Calculated properties

Crystal & Space group & System & Functional & Electron affinity [eV] \\
\hline
LiPSr(11-20) surface & P-6m2 & d$_{slab}$ = 8.5 Å & DFT-r2SCAN & 2.20 \\
PtS$_2$ & Pbca & two-dimensional crystal, 2 layers thick & r2SCAN+rVV10 & 3.86 \\